formula  space group  case  theory  result
Al8CoPtNi2  C2/m  -  r²SCAN-L  calculated band gap 0.00 eV
BaTl2As2  R-3m  -  MACE-MPA-0 (machine-learned potential)  lowest optical phonon at the zone centre (negative if imaginary) 30.72 cm⁻¹
MgHgZn2Te4  P-4m2  -  HISS  calculated band gap 1.99 eV
ZrSi2C3  Imm2  -1.5% uniaxial strain along [010]  vdW-DF  energy relative to the unstrained cell 1.870 meV/atom; uniaxial stress, positive in tension -3.151 GPa